Simulation summary

1. aluminum at the Σ7 (321)[-111] symmetric tilt grain boundary in fcc rhodium, one solute atom per 0.81 nm²: PBEsol (remark: only its sign in r2SCAN was checked against measurements) Δ(2γ_int) per solute atom in the Rice-Wang model, solute at its most stable site on either fracture surface (negative = embrittling) -0.41 eV
2. manganese atom in place of scandium at the Σ5 [001](310) symmetric tilt grain boundary in L12 Al3Sc, one solute atom per 1.06 nm²: RPBE (remark: not checked against measurements) Δ(2γ_int) per solute atom in the Rice-Wang model, solute at its most stable site on either fracture surface (negative = embrittling) -0.18 eV
3. As substituting for Si at the coincidence interface of C54 TiSi2(001) with bcc Ta(110), one solute atom per 1.18 nm², matched at 6:15 surface cells, rotated by 10.7°, Ta strained by 1.6% and 0.2%, with a the shortest axis and c the longest: r²SCAN (remark: this method missed its lab check; an idealized interface, with no sites tried inside the Ta; the conductor would break within itself first) Δ(2γ_int) per solute atom in the Rice-Wang model, solute on the TiSi2 fracture surface (negative = embrittling) -0.67 eV, change in work of separation per unit area, solute on the TiSi2 fracture surface -0.09 J m⁻²
4. Ta substituting for Al at the Σ3 (111)[1-10] symmetric tilt grain boundary in CsCl-type RhAl, one solute atom per 0.61 nm²: PBEsol (remark: not checked against measurements; the fracture surfaces are metastable) Δ(2γ_int) per solute atom in the Rice-Wang model, solute at its most stable site on either fracture surface (negative = embrittling) -0.92 eV
5. Ti-doped Σ9 (114)[1-10] symmetric tilt grain boundary in bcc Mo, one solute atom per 0.84 nm²: r²SCAN (remark: only its sign was checked against measurements) Δ(2γ_int) per solute atom in the Rice-Wang model, solute at its most stable site on either fracture surface (negative = embrittling) 0.12 eV, change in work of separation per unit area (solute at its most stable site on either fracture surface) 0.02 J m⁻²
6. interstitial H at the (131) TB in C54-type TiSi2, one solute atom per 0.73 nm², with a the shortest axis and c the longest: PBEsol (remark: not checked against measurements) Δ(2γ_int) per solute atom in the Rice-Wang model, solute at its most stable site on either fracture surface (negative = embrittling) -0.38 eV
7. Ti substituting for Cu at the (112)[1-10] symmetric tilt grain boundary in θ-CuAl2, one solute atom per 0.83 nm²: r²SCAN (remark: not checked against measurements; the fracture surfaces are metastable) Δ(2γ_int) per solute atom in the Rice-Wang model, solute at its most stable site on either fracture surface (negative = embrittling) 0.24 eV, change in work of separation per unit area (solute at its most stable site on either fracture surface) 0.05 J m⁻², solute segregation energy to the free surface of CuAl2, substitutional bulk reference, most favourable site on either fracture surface (negative favours segregation) -1.20 eV
8. hcp Ru Σ7 (21-30)[0001] symmetrical tilt grain boundary with Al impurity, one solute atom per 0.61 nm²: RPBE (remark: only its sign in r2SCAN was checked against measurements; the host has moments that may be an artifact) Rice-Wang embrittlement energy per solute atom, signed negative for embrittlers and positive for cohesion enhancers, solute not redistributed after cleavage -0.26 eV
9. Cu substituting for Ni at the Σ9 (221)[1-10] symmetric tilt grain boundary in CsCl-type NiAl, one solute atom per 0.74 nm²: PBEsol (remark: not checked against measurements; the cut leaves faces that lie above the crystal's plain ones) Δ(2γ_int) per solute atom in the Rice-Wang model, solute at its most stable site on either fracture surface (negative = embrittling) -0.38 eV
10. interfacial N in the Rh(111)/Ti-TiN(111) coincidence interface (Ti-terminated TiN), one solute atom per 1.00 nm², matched at 16:13 surface cells, rotated by 13.9°, TiN strained by -0.4% and -0.4%: r²SCAN (remark: this method missed its lab check; an idealized interface, with no sites tried inside the TiN; the conductor would break within itself first) Rice-Wang ΔW_sep per solute, solute retained on the cleaved Rh surface (< 0 embrittling) -0.20 eV, areal change in interface separation energy caused by the solute, solute left on the Rh surface -0.03 J m⁻²
11. Al on the W site at the (103)[010] symmetric tilt grain boundary in C11b WSi2, one solute atom per 1.00 nm²: r²SCAN (remark: not checked against measurements) Δ(2γ_int) per solute atom in the Rice-Wang model, solute at its most stable site on either fracture surface (negative = embrittling) -2.64 eV, change in work of separation per unit area (solute at its most stable site on either fracture surface) -0.42 J m⁻², solute segregation energy to the free surface of WSi2, substitutional bulk reference, most favourable site on either fracture surface (negative favours segregation) -3.72 eV
12. Al at the Σ13 (320)[001] symmetric tilt grain boundary in fcc Cu, one solute atom per 0.69 nm²: r²SCAN (remark: only its sign was checked against measurements) Δ(2γ_int) per solute atom in the Rice-Wang model, solute at its most stable site on either fracture surface (negative = embrittling) 0.13 eV, change in work of separation per unit area (solute at its most stable site on either fracture surface) 0.03 J m⁻²
13. chlorine at the coincidence boundary joining the (110) planes of molybdenum and body-centred cubic tantalum, one solute atom per 0.63 nm², matched at 9:8 surface cells, rotated by 19.5°, Ta strained by 1.1% and 1.1%: RPBE (remark: the same calculation in r2SCAN missed its lab check; an idealized interface, with no sites tried inside the Ta; an atom of the conductor has entered the other material) Rice-Wang ΔW_sep per solute, solute retained on the cleaved Ta surface (< 0 embrittling) -5.71 eV
14. As substituting for Si at the Σ9 (221)[1-10] symmetric tilt grain boundary in fluorite CoSi2, one solute atom per 1.27 nm²: r²SCAN (remark: not checked against measurements) Δ(2γ_int) per solute atom in the Rice-Wang model, solute at its most stable site on either fracture surface (negative = embrittling) -1.13 eV, change in work of separation per unit area (solute at its most stable site on either fracture surface) -0.14 J m⁻², solute segregation energy to the free surface of CoSi2, substitutional bulk reference, most favourable site on either fracture surface (negative favours segregation) -1.42 eV
15. B interstitial solute at the (110) TB in MnP-type NiSi, one solute atom per 0.68 nm²: r²SCAN (remark: not checked against measurements; the fracture surfaces are metastable) Δ(2γ_int) per solute atom in the Rice-Wang model, solute at its most stable site on either fracture surface (negative = embrittling) -1.62 eV, change in work of separation per unit area (solute at its most stable site on either fracture surface) -0.38 J m⁻², free surface segregation energy E_seg (bulk NiSi interstitial reference, solute in its lowest-energy site on either fracture surface, exothermic negative) -2.07 eV
16. chlorine impurity at the CSL Σ5 (210)[001] symmetric tilt boundary in fcc iridium, one solute atom per 0.83 nm²: r²SCAN (remark: only its sign was checked against measurements; the fracture surfaces are metastable) Δ(2γ_int) per solute atom in the Rice-Wang model, solute at its most stable site on either fracture surface (negative = embrittling) -5.25 eV, change in work of separation per unit area (solute at its most stable site on either fracture surface) -1.02 J m⁻²
17. S on the Mo site at the (103)[010] symmetric tilt grain boundary in C11b MoSi2, one solute atom per 0.99 nm²: RPBE (remark: not checked against measurements) Δ(2γ_int) per solute atom in the Rice-Wang model, solute at its most stable site on either fracture surface (negative = embrittling) -4.92 eV
18. sulfur at the coincidence-lattice interface of rhodium (111) with the oxygen-terminated (0001) face of α-quartz SiO2, one solute atom per 0.81 nm², matched at 13:4 surface cells, rotated by 13.9°, SiO2 strained by -1.5% and -1.5%: PBEsol (remark: the same calculation in r2SCAN missed its lab check; an idealized interface, with no sites tried inside the SiO2; the fracture surfaces are metastable; the bare oxygen-rich face may have a lower form) Rice-Wang ΔW_sep per solute, solute retained on the cleaved Rh surface (< 0 embrittling) -3.16 eV
19. H at the coincidence interface of Ru(0001) with N-terminated wurtzite AlN(000-1), one solute atom per 0.76 nm², matched at 4:3 surface cells, rotated by 30°, AlN strained by 0.5% and 0.5%: r²SCAN (remark: this method missed its lab check; an idealized interface, with no sites tried inside the AlN; includes a transfer of charge that parted faces wouldn't have) Δ(2γ_int) per solute atom in the Rice-Wang model, solute on the AlN fracture surface (negative = embrittling) -2.69 eV, change in work of separation per unit area, solute on the AlN fracture surface -0.57 J m⁻²
20. S substituting for Co at the coincidence interface of B20 CoSi(001) with Ta-terminated WC-type TaN(0001), one solute atom per 1.54 nm², matched at 8:21 surface cells, rotated by 0°, TaN strained by -0.5% and -1.5%: r²SCAN (remark: this method missed its lab check; an idealized interface, with no sites tried inside the TaN; the host has moments that may be an artifact; the interface was relaxed in a higher electronic state; a lower, rearranged form on a fracture surface isn't counted; the conductor would break within itself first) Δ(2γ_int) per solute atom in the Rice-Wang model, solute on the CoSi fracture surface (negative = embrittling) -2.17 eV, change in work of separation per unit area, solute on the CoSi fracture surface -0.23 J m⁻²
21. Ti substituting for Al at the Σ3 (111)[1-10] symmetric tilt grain boundary in CsCl-type IrAl, one solute atom per 0.62 nm²: PBEsol (remark: not checked against measurements; the fracture surfaces are metastable) Δ(2γ_int) per solute atom in the Rice-Wang model, solute at its most stable site on either fracture surface (negative = embrittling) 0.15 eV
22. P at the coincidence interface of Ir(111) with O-terminated α-quartz SiO2(0001), one solute atom per 0.83 nm², matched at 13:4 surface cells, rotated by 13.9°, SiO2 strained by -0.4% and -0.4%: PBEsol (remark: the same calculation in r2SCAN missed its lab check; an idealized interface, with no sites tried inside the SiO2; the partner has distorted; the fracture surfaces are metastable; the bare oxygen-rich face may have a lower form) Rice-Wang ΔW_sep per solute, solute retained on the cleaved Ir surface (< 0 embrittling) 0.12 eV
23. Co solute atom in the [001]-tilt Σ5 (310) symmetric grain boundary of bcc Nb, one solute atom per 0.86 nm²: r²SCAN (remark: only its sign was checked against measurements; the two sides sheared, so it depends on the coverage) Rice-Wang embrittlement energy per solute atom, signed negative for embrittlers and positive for cohesion enhancers, solute not redistributed after cleavage 0.95 eV, solute-induced change in work of separation, without solute migration to a more stable surface site 0.18 J m⁻²
24. Cu(111)/bcc Ta(110) CSL heterointerface containing Si, one solute atom per 0.78 nm², matched at 14:10 surface cells, rotated by 10.2°, Ta strained by 3.1% and -2.7%: PBEsol (remark: the same calculation in r2SCAN missed its lab check; an idealized interface, with no sites tried inside the Ta; the conductor would break within itself first) Rice-Wang ΔW_sep per solute, solute retained on the cleaved Ta surface (< 0 embrittling) 0.20 eV
25. Re at the coincidence interface of Mo(110) with Si-terminated 3C-SiC(111), one solute atom per 0.84 nm², matched at 6:5 surface cells, rotated by 19.5°, SiC strained by 2.3% and 0.2%: RPBE (remark: the same calculation in r2SCAN missed its lab check; an idealized interface, with no sites tried inside the SiC) Rice-Wang ΔW_sep per solute, solute retained on the cleaved Mo surface (< 0 embrittling) 0.06 eV
26. Mo at the Ru(0001)/β-Si3N4(0001) coincidence interface, one solute atom per 1.58 nm², matched at 25:3 surface cells, rotated by 30°, Si3N4 strained by 2.6% and 2.6%: r²SCAN (remark: this method missed its lab check; an idealized interface, with no sites tried inside the Si3N4; may not be fully relaxed) Rice-Wang ΔW_sep per solute, solute retained on the cleaved Ru surface (< 0 embrittling) 0.09 eV, areal change in interface separation energy caused by the solute, solute left on the Ru surface 0.01 J m⁻²
27. interstitial B at the coincidence interface of tetragonal WSi2(110) with Ti-terminated TiN(111), one solute atom per 0.71 nm², matched at 4:9 surface cells, rotated by 0.2°, TiN strained by 1.2% and 0.4%: RPBE (remark: the same calculation in r2SCAN missed its lab check; an idealized interface, with no sites tried inside the TiN; the conductor would break within itself first) Δ(2γ_int) per solute atom in the Rice-Wang model, solute on the TiN fracture surface (negative = embrittling) 0.17 eV
28. interstitial H at the coincidence interface of Al3Sc(111) with Ru(0001), one solute atom per 0.87 nm², matched at 3:13 surface cells, rotated by 16.1°, Ru strained by 2.7% and 2.7%: RPBE (remark: the same calculation in r2SCAN missed its lab check; an idealized interface, with no sites tried inside the Ru; the conductor would break within itself first) Δ(2γ_int) per solute atom in the Rice-Wang model, solute on the Al3Sc fracture surface (negative = embrittling) -0.53 eV
29. B20 CoSi(001)/TiN(111) CSL heterointerface (Ti-terminated TiN) with interstitial N, one solute atom per 1.15 nm², matched at 6:15 surface cells, rotated by 0°, TiN strained by 1.5% and -2.4%: PBEsol (remark: the same calculation in r2SCAN missed its lab check; an idealized interface, with no sites tried inside the TiN; the interface was relaxed in a higher electronic state; the conductor would break within itself first) Δ(2γ_int) per solute atom in the Rice-Wang model, solute on the CoSi fracture surface (negative = embrittling) 0.84 eV
30. Co substituting for Al at the Σ5 (310)[001] symmetric tilt grain boundary in RuAl with the CsCl structure, one solute atom per 0.84 nm²: r²SCAN (remark: not checked against measurements; the host has moments that may be an artifact) Δ(2γ_int) per solute atom in the Rice-Wang model, solute at its most stable site on either fracture surface (negative = embrittling) 0.24 eV, change in work of separation per unit area (solute at its most stable site on either fracture surface) 0.05 J m⁻², solute segregation energy to the free surface of RuAl, substitutional bulk reference, most favourable site on either fracture surface (negative favours segregation) 0.00 eV
31. interstitial F at the coincidence interface of C54 TiSi2(001) with two sheets of graphene, one solute atom per 0.59 nm², matched at 1:4 surface cells, rotated by 0.1°, graphene strained by -2.8% and -3.4%, with a the shortest axis and c the longest: RPBE+D4 (remark: the same calculation in r2SCAN missed its lab check; an idealized interface, with no sites tried inside the graphene) Rice-Wang strengthening energy per solute atom (negative if embrittling) with the solute on the graphene fracture surface 2.54 eV
32. chlorine at the coherent Ir(111)//Ru(0001) interphase boundary, one solute atom per 0.77 nm², matched at 1:1 surface cells, rotated by 0°, Ru strained by 0.5% and 0.5%: r²SCAN (remark: this method missed its lab check; an idealized interface, with no sites tried inside the Ru; the conductor would break within itself first) Rice-Wang ΔW_sep per solute, solute retained on the cleaved Ru surface (< 0 embrittling) -6.37 eV, areal change in interface separation energy caused by the solute, solute left on the Ru surface -1.33 J m⁻²